According to RPBE ΔSCF on r2SCAN+rVV10 geometries, a surface Co atom (bonded to 9 Co, and to 2 C and O of the adsorbate; 0.1 Å above the adsorbate-free surface's top heavy atom) beside intact adsorbed acetylacetone (enol) on clean Co(0001) (adsorbate coverage of 1.19 per nm²) (remark: its lab check passed, but had no case like this; its calibration, in a metal, may not carry over; about the mean of a spin-split line) has a Co 2p3/2 core-level binding energy relative to E$_F$ (calibrated against one experimental peak) of 778.16 eV.
According to r2SCAN ΔSCF on r2SCAN+rVV10 geometries, a surface Co atom (bonded to 7 Si, and to Ta of the adsorbate; 0.3 Å below the adsorbate-free surface's top heavy atom) beside intact adsorbed TaCl5 on clean CoSi$_2$(111) with the surface stacking sequence Si/Co/Si (adsorbate coverage of 0.91 per nm²) (remark: its lab check passed, but had no case like this; its calibration, in a metal, may not carry over; at best metastable, as a reacted form is lower) has a Co 2p3/2 core-level binding energy relative to E$_F$ (calibrated against one experimental peak) of 778.76 eV.